DFT results

HSE run on MnO3Cl [Cmc21] finished: calculated Eg^dir = 2.97 eV
DD-r2SCANH with spin-orbit coupling run on hexagonal K₃Ta₃O₁₂B₂ [P-62m, No. 189] finished: calculated E_gap = 5.4 eV [observed: band gap = 4.1 eV (powder, solid-state synthesis, later study)]
r²SCAN run on orthorhombic bismuth cobaltite [Pcca, No. 54] finished: formation energy from the elements = -1.2 eV atom⁻¹
r²SCAN run on tetragonal Tl₄LiCl₅ [P4/m, No. 83] finished: net spin moment = 0.0 μB per atom